Simulation summary

Calculations on La diffusing by the vacancy mechanism in dimolybdenum carbide (space group Pbcn, #60) (Mo-site substitution plus Mo vacancy, a < c < b cell convention) with optB86b-vdW on r²SCAN geometries (remark: not checked against measurements; activation energies built on it missed their lab check) yield a migration energy along [20-1] of 4.76 eV, an upper bound on the migration barrier for three-dimensional diffusion of 4.90 eV and a highest saddle-point energy for solute jumps, relative to the most stable solute–vacancy pair of 3.84 eV.
Calculations on Li diffusing interstitially in titanium disilicide (space group Cmcm, #63) (axes a < c < b) with optB86b-vdW on r²SCAN geometries (remark: not checked against measurements) yield an in-plane migration barrier, (010) plane of 2.16 eV, a migration barrier in all three dimensions of 2.74 eV and a transition-state solution energy of Li, highest saddle, vs. elemental bulk Li of 4.10 eV.